{"compound": "C on O's site near the interface of amorphous SiO2 on β-Ga2O3(-201)", "system": "3.2 Å into β-Ga2O3 from interface 1", "method": "HISS", "remark": "one site in one model; a metastable level in HSE06; includes a wider rearrangement of the stack; an unsure charge correction; its depth differs with its charge; the same calculation in HSE06 missed its lab check", "transition level above valence band of β-Ga2O3 (+6/+5) [eV]": 4.30}
{"compound": "W on Ga's site near the interface of amorphous Al2O3 on β-Ga2O3(-201)", "system": "2.3 Å into the β-Ga2O3 from interface 1", "method": "DFT-r2SCAN", "remark": "one site in one model; one charge is only metastable", "transition level above valence band of β-Ga2O3 (+1/0) [eV]": 3.28}